Relaxed structures from a DFT study of a free-standing (101) film of 8 cation layers cut from polar orthorhombic (Pca21) HfO2; polar axis c, 1×2 cell, with 1 × (O²⁻ added on the positive face and O²⁻ taken off on the negative face) per 73 Å² cell

They can include metastable forms, forms that only their symmetry keeps from distorting, and reference structures, such as a clean host or a free molecule. Many lattices were held, and may come from another functional. Learned potentials proposed many of the starting structures, and made any amorphous part.

A film (32 Hf and 64 O atoms), relaxed in r2SCAN+rVV10:
96
Lattice="5.0147 0 0 0 14.5163 0 0 0 28.6" pbc="T T F"
O 1.69 13.158 7.02
O 1.979 5.858 7.161
O 4.31 0.996 7.696
O 1.923 2.268 7.827
O 2.174 9.422 7.897
Hf 1.239 11.529 8.011
Hf 1.08 0.342 8.053
Hf 1.249 4.203 8.07
O 4.462 10.789 8.061
Hf 1.494 7.518 8.215
O 4.335 3.878 8.382
O 0.397 13.168 9.13
O 0.517 6.004 9.192
Hf 3.615 2.089 9.267
Hf 3.658 9.598 9.516
O 2.627 0.09 9.648
O 2.861 7.395 9.605
O 0.375 8.536 9.714
O 2.292 11.318 9.732
O 2.225 3.922 9.786
O 0.38 1.357 9.956
Hf 3.801 5.416 10.043
Hf 3.723 12.884 10.106
O 4.613 11.114 10.76
O 4.591 3.975 11.068
Hf 1.374 0.336 11.437
O 2.796 1.946 11.45
Hf 1.343 7.547 11.433
O 2.703 9.273 11.423
O 2.3 5.596 11.627
O 4.59 6.632 11.667
O 2.298 12.816 11.719
O 4.603 13.83 11.698
Hf 1.414 3.625 11.774
Hf 1.35 10.909 11.759
O 0.4 9.176 12.478
O 0.494 1.935 12.589
Hf 3.707 5.655 13.297
O 2.283 7.415 13.34
O 2.304 0.126 13.363
O 2.766 3.652 13.446
O 0.388 11.83 13.43
Hf 3.678 12.9 13.357
Hf 3.697 1.757 13.461
O 0.462 4.673 13.482
Hf 3.684 9.008 13.523
O 2.715 10.877 13.47
O 4.623 0.043 14.325
O 4.623 7.308 14.323
Hf 1.368 3.769 15.12
Hf 1.352 11.003 15.149
O 2.308 1.785 15.235
O 4.661 2.683 15.188
O 2.743 5.507 15.179
O 4.634 9.954 15.224
O 2.715 12.752 15.187
O 2.3 9.027 15.31
Hf 1.372 14.413 15.294
Hf 1.347 7.133 15.352
O 0.399 5.406 16.142
O 0.384 12.681 16.076
Hf 3.692 1.921 16.841
Hf 3.67 9.16 16.944
O 0.412 0.792 17.019
O 2.355 3.603 16.981
O 0.34 8.037 17.017
O 2.32 10.929 17.032
O 2.727 7.132 17.117
O 2.776 14.444 17.053
Hf 3.675 5.23 17.172
Hf 3.702 12.51 17.151
O 4.709 3.455 17.86
O 4.685 10.804 17.927
Hf 1.35 0.018 18.609
Hf 1.321 7.241 18.714
O 2.787 1.769 18.847
O 2.653 9.028 18.794
O 4.702 13.402 18.805
O 2.25 5.243 18.903
O 4.642 6.078 18.9
O 2.316 12.645 18.966
Hf 1.306 3.424 19.144
Hf 1.324 10.699 19.166
O 0.296 8.895 19.678
O 0.542 1.453 19.798
O 2.248 7.17 20.5
Hf 3.763 12.611 20.475
Hf 3.773 1.944 20.583
O 4.923 3.831 20.562
Hf 3.627 5.483 20.57
Hf 3.609 8.679 20.655
O 0.44 11.697 20.686
O 2.93 10.648 20.789
O 2.522 3.512 20.896
O 3.417 0.006 21.139
O 4.399 7.001 21.58

A film (32 Hf and 64 O atoms), relaxed in r2SCAN+rVV10:
96
Lattice="5.0147 0 0 0 14.5163 0 0 0 28.5" pbc="T T F"
O 1.58 13.428 7.01
O 4.167 8.596 7.67
O 4.986 2.273 7.77
O 1.794 9.772 7.827
O 2.43 2.232 7.927
O 2.657 5.226 7.854
Hf 1.132 11.777 8.035
Hf 1.256 0.591 8.13
Hf 0.879 7.958 8.162
Hf 1.179 3.975 8.301
O 4.217 11.434 8.296
O 0.233 5.96 8.509
Hf 3.488 9.628 9.305
O 0.578 13.423 9.304
O 2.871 0.175 9.505
Hf 3.727 2.171 9.493
Hf 3.542 5.676 9.622
O 2.494 7.516 9.596
O 2.172 11.337 9.743
O 2.431 3.821 9.881
O 0.256 8.694 9.922
O 0.537 1.347 9.957
Hf 3.79 12.812 10.018
O 4.905 3.925 10.073
O 4.571 11.198 10.879
Hf 1.393 0.242 11.409
O 4.613 6.534 11.422
Hf 1.328 7.61 11.417
O 2.725 9.318 11.395
O 2.817 1.929 11.478
O 2.268 5.619 11.508
O 2.339 12.856 11.634
Hf 1.375 3.623 11.678
Hf 1.361 10.936 11.721
O 4.594 13.906 11.695
O 0.433 1.989 12.468
O 0.44 9.243 12.533
Hf 3.663 5.731 13.133
O 2.267 0.135 13.335
O 2.733 3.699 13.319
O 0.352 4.609 13.252
O 2.304 7.449 13.274
Hf 3.691 12.927 13.299
Hf 3.677 1.769 13.438
Hf 3.675 9.081 13.442
O 2.729 10.945 13.43
O 0.432 11.933 13.426
O 4.647 7.317 14.155
O 4.599 0.097 14.307
Hf 1.343 3.819 14.995
O 4.631 2.744 15.118
O 2.695 5.55 15.052
Hf 1.348 11.047 15.099
O 2.273 1.834 15.159
O 2.296 9.067 15.239
O 4.623 10.004 15.179
O 2.728 12.787 15.153
Hf 1.33 7.182 15.26
Hf 1.359 14.434 15.256
O 0.35 5.432 15.985
O 0.39 12.728 16.06
Hf 3.664 1.972 16.771
O 2.32 3.657 16.867
O 0.307 8.05 16.924
Hf 3.653 9.202 16.878
O 0.392 0.853 16.965
O 2.697 7.161 17.028
O 2.299 10.962 16.987
O 2.757 14.497 16.999
Hf 3.646 5.27 17.063
Hf 3.683 12.551 17.097
O 4.672 3.51 17.783
O 4.662 10.843 17.869
Hf 1.324 0.067 18.55
Hf 1.296 7.275 18.632
O 2.625 9.055 18.72
O 2.755 1.833 18.772
O 2.223 5.28 18.808
O 4.618 6.108 18.801
O 4.678 13.452 18.752
O 2.293 12.689 18.903
Hf 1.27 3.473 19.065
Hf 1.305 10.737 19.1
O 0.268 8.927 19.593
O 0.513 1.502 19.734
O 2.22 7.2 20.42
Hf 3.737 12.654 20.411
Hf 3.74 1.994 20.511
O 4.896 3.872 20.489
Hf 3.6 5.52 20.478
Hf 3.583 8.711 20.575
O 0.413 11.735 20.621
O 2.905 10.682 20.714
O 2.493 3.568 20.817
O 3.379 0.055 21.064
O 4.377 7.034 21.49
